DFT results

crystal  system  theory  remark  result
amorphous InGaZnO₄ generated with a cooling rate of 270 K/ps  H atom (neighbours Ga at 1.65 Å (which has 3 O), In at 2.05 Å (5 O); nearest O at 2.69 and 2.79 Å) at an O vacancy holding two H (charge +2; as one H on metal and a hydroxyl; the missing O was bonded to 1 In, 1 Ga and 2 Zn; nearest metals Ga at 1.8 Å, In at 2.1 Å, Zn at 2.4 Å, Zn at 2.5 Å and In at 3.5 Å)  LAK on r2SCAN geometries  such values missed their lab check, which had only other elements; a learned potential made the glass  C_Q (e²qQ/h) of ²H 0.078 MHz; asymmetry ηQ of the quadrupole coupling tensor 0.11
4H-silicon carbide  cobalt at the silicon position (Co(Si)), Si(h) site, total magnetization 0 μ_B (q = +1) and 1 μ_B (q = 0)  HSE  a lower electronic state was found; such energies were too low in their lab check  vertical emission energy for radiative electron capture at charge state +1 1.88 eV; E_opt (vertical), electron photoionization to the conduction band from charge 0 2.76 eV; Eem^vert (h⁺ capture, initial q = 0) 0.38 eV; vertical optical transition energy for hole ionization at q = +1 1.26 eV
reaction Ru(acac)2(CO)2* + O* → Ru(acac)(CO)2* + CH3C(O)2CHC(CH3)O* on Ru(10-15)  acac: acetylacetonate  optB88-vdW//rev-vdW-DF2  the same calculation in rev-vdW-DF2 missed its lab check; a much lower path may exist; DFT didn't follow the whole path  activation energy relative to the separately adsorbed reactants 1.42 eV
α-Al₂O₃(0001)-supported In_5 cluster (bare support)  lowest-energy isomer identified, without surface reaction  rev-vdW-DF2  the same calculation in r2SCAN+rVV10 missed its lab check; the flat form isn't level  energy released per atom when isolated adatoms aggregate into the cluster (positive if exothermic) 0.48 eV; detachment energy of one atom to an isolated adatom 0.64 eV; mean adsorption energy per atom relative to free atoms (positive = exothermic) 2.07 eV; energy to split into supported clusters of 3 and 2 atoms 0.93 eV